Calculations on an O atom (bonded to 4 In at 2.07 to 2.25 Å) in a-In-Zn-O (cation ratio In:Zn = 2:1) (pristine, quenched model 6) with DFT (r2SCAN) (remark: such values missed their lab check; a learned potential made the glass) yield a quadrupole coupling C_Q of ¹⁷O of 2.10 MHz and a field-gradient asymmetry η of 0.43. Calculations on an O atom (bonded to 2 In and 1 Ga; 3.76 Å from the defect) (the lower in coupling of 2 such) at interstitial H (charge +1; as a hydroxyl; nearest metals Ga at 2.2 Å, Ga at 2.4 Å, Ga at 2.5 Å, In at 2.9 Å and Ga at 3.3 Å) in a-In-Ga-O (cation ratio In:Ga = 1:2) with HSE06 on r2SCAN geometries (remark: such values missed their lab check; a learned potential made the glass) yield a quadrupole coupling C_Q of ¹⁷O of 5.09 MHz. With HSE06 on r2SCAN geometries, we obtain for an O atom (bonded to 2 In and 1 Ga; 3.78 Å from the defect) at interstitial H (charge -1; as a hydroxyl; nearest metals Ga at 2.4 Å, Ga at 2.5 Å, In at 2.6 Å, Ga at 2.7 Å and In at 2.9 Å) in amorphous In-Ga-Zn oxide (In:Ga:Zn = 2:3:1) (remark: such values missed their lab check; a learned potential made the glass; it may ionize in a larger cell; metals trap two of the electrons, and in HSE06 such forms are almost never as stable as charge +1) a quadrupole coupling C_Q of ¹⁷O of 5.87 MHz. Calculations on an O atom (bonded to 1 In and 3 Ga; 3.75 Å from the defect) at an O vacancy holding one H (charge +1; as H on metal; the missing O was bonded to 1 In and 2 Ga; nearest metals Ga at 2.0 Å, In at 2.1 Å, Ga at 3.0 Å, Ga at 3.1 Å and Ga at 3.6 Å) in a-In-Ga-O (cation ratio In:Ga = 1:5) with DFT (r2SCAN) (remark: such values missed their lab check; a learned potential made the glass) yield a quadrupole coupling C_Q of ¹⁷O of -2.37 MHz and a field-gradient asymmetry η of 0.25. Calculations on an O atom (bonded to 3 In and 1 Ga; 2.84 Å from the defect) at interstitial H (charge -1; as a hydroxyl; nearest metals Ga at 2.4 Å, In at 2.5 Å, In at 2.8 Å, In at 3.0 Å and In at 3.6 Å) in amorphous In-Ga-Zn oxide (In:Ga:Zn = 3:2:1) with DFT (r2SCAN) (remark: such values missed their lab check; a learned potential made the glass; it may ionize in a larger cell; metals trap two of the electrons, and in HSE06 such forms are almost never as stable as charge +1; the sign means little, as η is near 1) yield a quadrupole coupling C_Q of ¹⁷O of 2.13 MHz and a field-gradient asymmetry η of 0.93. With DFT (r2SCAN), we obtain for an O atom (bonded to 2 In and 1 Zn; 3.19 Å from the defect) at interstitial H (charge -1; as H on metal; nearest metals Ga at 1.6 Å, In at 1.9 Å, Zn at 2.7 Å, Zn at 3.0 Å and Ga at 3.2 Å) in amorphous In-Ga-Zn-O (In:Ga:Zn = 2:1:3) (remark: such values missed their lab check; a learned potential made the glass; usually not the lowest form at this charge) a quadrupole coupling C_Q of ¹⁷O of 5.74 MHz and a field-gradient asymmetry η of 0.62. Calculations on an O atom (bonded to 3 Ga at 1.83 to 1.91 Å) (the 5th highest in coupling of 5 such) in amorphous Ga2O3 (defect-free, quenched sample 5) with HSE06 on r2SCAN geometries (remark: such values missed their lab check; a learned potential made the glass) yield a quadrupole coupling C_Q of ¹⁷O of 5.76 MHz. Calculations on an O atom (bonded to 3 In; 3.83 Å from the defect) at interstitial H (charge -1; as H on metal; nearest metals Ga at 1.6 Å, In at 2.1 Å, In at 2.6 Å, In at 3.2 Å and In at 3.5 Å) in a-In-Ga-O (cation ratio In:Ga = 2:1) with DFT (r2SCAN) (remark: such values missed their lab check; a learned potential made the glass; usually not the lowest form at this charge) yield a quadrupole coupling C_Q of ¹⁷O of 4.70 MHz and a field-gradient asymmetry η of 0.57.